{"formula": "bare molybdenum(110) versus amorphous SiO2, OH coverage 4.1 nm⁻²", "case": "initial uptake of bis(cyclopentadienyl)dihydridomolybdenum after the inhibitor bis(dimethylamino)dimethylsilane (100 Pa; a full layer wherever it stays), p_precursor = 10 Pa", "xc": "transition-state theory on rev-vdW-DF2//r2SCAN+rVV10 (no better than guessing on published processes)", "remark": "this method missed its lab check on sticking probabilities; first steps on ideal surfaces, not a film's selectivity; one patch of a glass that a learned potential made; the slab has a lower form; this approach missed its lab check on selectivity; uptake on Mo(110) is rough; uptake on SiO2 is rough", "log10 of the uptake rate on Mo(110) over that on SiO2 (150 °C)": 16.4, "log10 of the uptake rate on Mo(110) over that on SiO2 (250 °C)": 13.2}